Simulation summary

Calculations on TaMo5N6 (C2/m) with LDA yield a heat of formation of -0.9 eV atom⁻¹. Calculations on WReSnNbS$_{8}$ (Pmm2) with r2SCAN+D3(BJ) yield a heat of formation of -0.6 eV atom⁻¹. With MACE-MPA-0 (machine-learned potential), we obtain for Pt$_{4}$SiGe$_{3}$ (I4mm) a lowest zone-centre optic mode frequency (negative when imaginary) of 43.57 cm⁻¹. Calculations on Al$_{6}$N$_{3}$PAs$_{2}$ (Cm) (ε_[001] = -3%, uniaxial) with PBEsol yield an E$_{strain}$ of 5.288 meV per atom and an applied uniaxial stress (σ > 0 for tension) of -3.647 GPa. With MACE-MPA-0 (machine-learned potential), we obtain for Cu$_{2}$CaPbSe$_{4}$ (P4/mmm) a heat of formation of -0.6 eV atom⁻¹. With PBE, we obtain for GaCo$_{3}$Nb$_{2}$ (P6$_{3}$/mmc) a unit-cell edge length a of 4.912 angstrom and a unit-cell parameter c of 7.677 angstrom. With LDA, we obtain for Ga2CCl2 (P-3m1) a lowest zone-centre optic mode frequency (negative when imaginary) of 77.83 cm⁻¹. Calculations on AlGaInN$_{3}$ (P3m1) ((0001) in-plane biaxial strain of -2.25%) with HSE06@PBE yield a calculated E$_{gap}$ of 1.8 eV. With SevenNet-0 (machine-learned potential), we obtain for ScYN$_{2}$ (P4/mmm) (ε_[110] = -1%, uniaxial) an E$_{strain}$ of 1.074 meV per atom and an applied uniaxial stress (σ > 0 for tension) of -2.620 GPa. Calculations on Fe$_{2}$S$_{3}$ (R-3c) (ε_[0001] = +3%, uniaxial) with PET-MAD-S 1.6 (machine-learned potential) yield a volume per atom of 14 Å3/atom. With r2SCAN, we obtain for NbV$_{2}$N$_{3}$ (P-3m1) an average DOS within approximately ±0.2 eV of the Fermi level of 0.702 states/eV per atom. Calculations on PtSnS$_{2}$Te$_{2}$ (P2/m) ((001) in-plane biaxial strain of +1.5%) with LDA yield an average DOS within approximately ±0.2 eV of the Fermi level of 0.227 states/eV per atom.